Formula, Symmetry, Case, Functional, Remark, Result
MgAl2O4 with an amorphous structure, -, "reaction Mg-O + H2O → Mg-OH + H-O of one molecule with one Mg-O bond, for cleavage of one typical Mg–O bond of length 2.05 Å, Mg center bound to 5 O, departing O bound to 3 Al and 1 Mg, angles at O of 96°, 111° and 114° to the bond", r²SCAN+rVV10, a learned potential made the glass; other bonds change too, ZPVE contribution to the reactant-complex energy (w.r.t. the infinitely separated molecule and glass) 0.10 eV
Lu2ReC2, Pnma, "r2SCAN structure, axes b < a < c", GGA-PBEsol, -, "specific Sharvin conductance, (111) plane 0.313 ×10¹⁵ S/m²"
a-InGaZnO (In:Ga:Zn = 1:3:2), -, "Ga atom (neighbours O at 1.82, 1.84, 1.84 and 1.86 Å; nearest metal Zn at 2.99 Å; 4.49 Å from the defect) at an O vacancy (charge +1; the missing O was bonded to 2 Ga and 2 Zn; nearest metals Zn at 1.6 Å, Ga at 1.8 Å, Ga at 2.3 Å, Zn at 2.4 Å and Ga at 3.4 Å)", LAK on r²SCAN geometries, not checked against measurements; a learned potential made the glass; the isotropic part lacks core polarization; this form is never the stable one in HSE06, isotropic hyperfine parameter for ⁶⁹Ga 43.5 MHz; ⁶⁹Ga hyperfine tensor principal component with the smallest absolute value 41.2 MHz; ⁶⁹Ga hyperfine tensor eigenvalue of second-largest magnitude 41.4 MHz; ⁶⁹Ga hyperfine tensor eigenvalue of greatest magnitude 47.9 MHz
amorphous Si3N4 with 4.3 NH2 and 4.3 NH per nm², -, "reaction N-H* + SiMe2(tBu)(NMe2) → N-SiMe2(tBu)* + HNMe2 (SiMe2(tBu)(NMe2) = (tert-butyl)(dimethylamino)dimethylsilane), 1.16 nm² cell", r²SCAN+rVV10, its edge-sharing tetrahedra may be unusually reactive; one patch of a glass that a learned potential made; the slab has a lower form, "r(Si–N) for the bond formed, product structure 1.74 angstrom"
an O vacancy holding two H in amorphous In-Ga-Zn oxide (In:Ga:Zn = 4:2:3), -, mean over sites, r2SCAN meta-GGA, a learned potential made the glass; not checked against measurements, "reaction energy per H atom for vacancy filling by H2 gas (negative if favourable), vacancy charge 0 empty and 0 filled, E_F at the conduction band minimum 0.23 eV; reaction energy per H atom for vacancy filling by H2 gas (negative if favourable), vacancy charge +2 empty and 0 filled, E_F at the conduction band minimum 0.56 eV"
amorphous Ta2O5 with 4.7 OH per 100 Å² of surface, -, "reaction O-H* + HfCp(NMe2)3 → O-Hf(C5H5)(NMe2)2* + HNMe2 (HfCp(NMe2)3 = (cyclopentadienyl)tris(dimethylamido)hafnium), 1.27 nm² supercell, gas pressure 10 Pa", transition-state theory on HSE06-D3(BJ)//r²SCAN+rVV10, not checked against measurements; an upper limit; one patch of a glass that a learned potential made; the slab has a lower form, "Arrhenius activation energy of the gaseous product's desorption step, 250 °C 0.74 eV; decadic logarithm of the rate constant for release of the gaseous product from the surface in s⁻¹ at 250 °C 11.7"
gaseous SiH2(NCMe), -, name: (acetonitrile)dihydridosilicon, B2GP-PLYP-D3(BJ)//ωB97X-D3(BJ), not checked against measurements, vertical ionization energy 7.21 eV; ionization energy (adiabatic) 6.62 eV; adiabatic electron affinity (anion is a weakly bound complex of fragments) 0.58 eV; anion vertical detachment energy (anion consists of loosely bound fragments) 1.49 eV
organosilicate glass (SiCOH) with CH2 as a quarter of its bridges (modelled as Si32C16O48H32), -, "one HF molecule, at one cell's bottleneck, in a ring of 7 Si and 7 O atoms, centred 2.42 Å from the nearest atom of the undisturbed glass, closest contact H to O 1.59 Å", r²SCAN+rVV10, not checked against measurements; the glass is a bond-switching model, "activation energy of permeability (peak of the lowest-barrier path across the glass, gas-phase reference) -0.22 eV; energy barrier for diffusion along the easiest path through the glass (highest point minus lowest-energy site) 0.36 eV; ΔZPE (permeation barrier) 0.08 eV"
AlAs, -, interstitial titanium (Ti_{i}), HSE06 hybrid DFT, a lower state may be missing; a further charge may be stable; this method missed its lab check, most positive stable charge state 2 e; lowest stable defect charge state 0.00 e
gaseous CHF2Br, -, name: bromodifluoromethane, ωB97M-V//ωB97X-D3(BJ), -, energy of the relaxed cation relative to the cation at the neutral geometry -0.41 eV
a-HfO2/a-InGaZn4O7 interface with a nearby oxygen vacancy, -, "site with 1 In and 3 Zn neighbors in amorphous InGaZn4O7, 5.5 Å away from interface 1", HSE06 hybrid DFT, one site in one model; the glass itself may hold the carrier; a nearby site is lower; a lower state of another sort isn't counted; not converged with the cell's size; a lower structure may be missing; this method missed its lab check, "E(+2/0) − E_V, with E_V of amorphous InGaZn4O7 2.45 eV; trap level (+2/0) below E_C of a-InGaZn4O7 0.02 eV; E(+2/0) − E_V, with E_V of amorphous HfO2 2.15 eV; trap level (+2/0) below E_C of a-HfO2 3.41 eV"
the gas-phase dissociative ionization e⁻ + Zn(OAc) → Zn + OAc⁺ (rearranged) + 2 e⁻, -, -, CCSD(T)//ωB97X-D3(BJ), not checked against measurements, thermochemical onset at 0 K 9.89 eV